First-principles data

compound	system	functional	internuclear distance of the scissile Si–Sn bond to the leaving group [angstrom]	Si–O bond distance (new bond) [angstrom]	angle subtended at the central atom by the added group and the leaving group [degrees]
intermediate in the aqueous cleavage of the Si-Sn bond of SiH3-SnH3 (a cluster model of SiGeSn) by water	3 further explicit waters, in pure water, direct path with no adduct; at this point: with the bond broken and a new group on the center	B3LYP-D4/C-PCM	5.296	1.668	34